First-principles data

Task: estimate the r2SCAN+rVV10 result for the reaction O-H* + MoCl5 → O-MoCl4* + HCl at a full inhibitor layer of CF3COOH (bound by CF3COOH + OH* → C2O2F3* + H2O; 3.4 per nm²), less one molecule per cell, on amorphous SiO$_2$ with 4.1 OH/nm² (cell footprint 1.45 nm²) (remark: one patch of a glass that a learned potential made; the slab has a lower form).
Answer: Bader charge of the reacting O atom at the transition state -1.39 e, Bader charge of the reacting H atom at the transition state 0.51 e, Bader charge of the reacting Mo atom at the transition state 2.19 e and Bader charge of the reacting Cl atom at the transition state -0.46 e